Simulation summary

Compound; Case; Functional; Remark; Quadrupole coupling C_Q of ⁶⁷Zn [MHz]
InGaZnO4 in the amorphous phase; "Zn atom (bonded to 4 O; to 5 O without the defect; 3.46 Å from the defect) at interstitial H (charge -1; as H on metal; nearest metals Ga at 1.6 Å, Zn at 1.7 Å, In at 2.9 Å, Zn at 3.0 Å and Zn at 3.5 Å)"; LAK on r2SCAN geometries; "such values missed their lab check; a learned potential made the glass; usually not the lowest form at this charge; includes a lasting rearrangement of the glass"; 26.0